First-principles data

At the HSE06 level, MoNbSi<sub>4</sub> in C2/m, monoclinic shows a bulk modulus B<sub>0</sub> of 206 GPa.